DFT results

the Bethe-Salpeter equation (on r²SCAN's bands, from G0W0's gap) gives Sr6Y2Al4O15 (P2/c) (gap: G0W0) a calculated photon energy of the first bright exciton (counted from G0W0's gap) of 6.18 eV.